Simulation summary

crystal  space group  system  method  result
MnAmSbO6  P-31c, #163  121Sb Mössbauer spectrum  DFT (r2SCAN)  isomer shift against InSb (Sb) 7.76 mm/s; quadrupole coupling (Sb) -1.78 mm/s; field gradient Vzz (Sb) 4.07 ×10²¹ V/m²; field gradient's asymmetry (Sb) 0.22
Tl3HfSb3Se8  R-3m, #166  -  r²SCAN+rVV10  mean Bader charge (Tl) 0.57 e; mean Bader charge (Hf) 2.07 e; mean Bader charge (Sb) 1.06 e; mean Bader charge (Se) -0.87 e